- YLaSrF8 (space group C2): r2SCAN (remark: doubtful: the cell and its end members may not have kept one structure) mixing energy relative to SrY2F8 and SrLa2F8 in the C2/m structure 9.617 meV per atom